DFT results

crystal  symmetry  method  result
FrCdI2Cl  P4/mmm  optPBE-vdW  polycrystalline shear modulus in the Voigt-Reuss-Hill approximation 11.41 GPa; Hill Young's modulus E_H 29.42 GPa; highest zone-center phonon frequency of the computed cell 181.3 1/cm; ν (Hill average) 0.290; v_L (polycrystal) 2.710 km s⁻¹; transverse wave speed c_T in a polycrystalline solid 1.474 km s⁻¹
Hg2Zn3CdSe6  P1  Stillinger-Weber (force field)  polycrystalline shear modulus in the Voigt-Reuss-Hill approximation 25.18 GPa; Hill Young's modulus E_H 66.18 GPa; highest zone-center phonon frequency of the computed cell 316.4 1/cm; mixing enthalpy with respect to Cc HgZn2Se3 and Cc HgCd2Se3 4.348 meV/atom; ν (Hill average) 0.314; v_L (polycrystal) 3.785 km s⁻¹
W2Cu  Fmmm  PET-OMAD-S (machine-learned potential)  polycrystalline shear modulus in the Voigt-Reuss-Hill approximation 76.24 GPa; Hill Young's modulus E_H 207.0 GPa; ν (Hill average) 0.357; v_L (polycrystal) 4.557 km s⁻¹; transverse wave speed c_T in a polycrystalline solid 2.146 km s⁻¹; θ_D from the mean sound velocity 295.4 K
Zr3InN  Pmmm  PET-OMAD-S (machine-learned potential)  polycrystalline shear modulus in the Voigt-Reuss-Hill approximation 46.48 GPa; Hill Young's modulus E_H 122.6 GPa; ν (Hill average) 0.319; v_L (polycrystal) 4.886 km s⁻¹; transverse wave speed c_T in a polycrystalline solid 2.518 km s⁻¹; θ_D from the mean sound velocity 318.9 K
BeCuGaSe3  Cm  PET-OMAD-S (machine-learned potential)  polycrystalline shear modulus in the Voigt-Reuss-Hill approximation 34.13 GPa; Hill Young's modulus E_H 87.96 GPa; ν (Hill average) 0.289; v_L (polycrystal) 4.658 km s⁻¹; transverse wave speed c_T in a polycrystalline solid 2.538 km s⁻¹; θ_D from the mean sound velocity 311.5 K
half-Heusler TaPtGa  -  PET-OMAD-S (machine-learned potential)  polycrystalline shear modulus in the Voigt-Reuss-Hill approximation 66.75 GPa; Hill Young's modulus E_H 178.6 GPa; single-crystal elastic constant C11 245.4 GPa; single-crystal elastic constant C12 151.8 GPa; single-crystal elastic constant C44 84.69 GPa; ν (Hill average) 0.337
Ir4RhAl5  P4/m  PET-OMAD-S (machine-learned potential)  polycrystalline shear modulus in the Voigt-Reuss-Hill approximation 111.0 GPa; Hill Young's modulus E_H 285.0 GPa; single-crystal elastic constant C11 363.4 GPa; single-crystal elastic constant C12 135.2 GPa; single-crystal elastic constant C13 159.8 GPa; single-crystal elastic constant C33 342.8 GPa
LiScRhSb  F-43m  PET-MAD-S 1.6 (machine-learned potential)  polycrystalline shear modulus in the Voigt-Reuss-Hill approximation 44.27 GPa; Hill Young's modulus E_H 116.3 GPa; single-crystal elastic constant C11 134.3 GPa; single-crystal elastic constant C12 88.72 GPa; single-crystal elastic constant C44 68.89 GPa; ν (Hill average) 0.314